Computed values

formula & space group & system & functional & remark & result \\
\hline
monoclinic Al$_{6}$Cu$_{2}$RuW & #5 & point defect Ni$_{\mathrm{Cu}}$ (14-fold site), 1 in 6 & HSEsol & - & DOS within ~0.4 eV of E$_{F}$ 0.336 states/eV per atom \\
CrFePt6 & P4/mmm & - & PBEsol+DMFT & - & largest persistent d-electron local moment in the paramagnet 3.587 μ_B; largest unscreened (instantaneous) d-shell local moment 3.818 μ_B \\
tetragonal SnLaMg & #129 & - & r2SCAN+SOC & - & volume per atom 28.5 Å³ per atom \\
tetragonal In$_{4}$Rb & #139 & neutral point defect V$_{\mathrm{In}}$ (5-fold site), 25-atom cell & GAM & - & DOS within ~0.4 eV of E$_{F}$ 0.428 states/eV per atom \\
cubic ReRb$_{2}$I$_{6}$(111) & #225 & 6.5 Å film & HSE & not the ground state & electron affinity χ 3.87 eV \\
orthorhombic IrB(100) & #62 & 11.5 Å film & PET-MAD-S 1.6 (machine-learned potential) & - & surface energy 1.12 J/m² \\
rhombohedral Ni$_{4}$Pd$_{2}$Co(11$\bar{2}$0) & #160 & 3.9 Å film & EAM (force field) & - & surface energy 1.91 J/m² \\
cubic ReRbKBr$_{6}$ & #216 & - & r²SCAN & not the ground state & hole effective mass m$_{h}$* harmonically averaged over directions 1.859 m0; modulus of rigidity (Hill average) 7.79 GPa; Young's modulus (Voigt–Reuss–Hill average) 19.88 GPa; maximum phonon frequency at Γ (simulation cell) 214.4 cm^-1; largest atomic spin magnetic moment 2.298 μ_B; Poisson's ratio (Voigt–Reuss–Hill average) 0.275 \\